triclinic Pb3Mg4TiO12 (lead magnesium titanium oxide) in No. 1, (-131) surface plane
functional: band alignment in G0W0 (on r²SCAN's bands)
G₀W₀ ionisation potential (IP): 8.40 eV
one-shot GW electron affinity at the most stable facet: 5.48 eV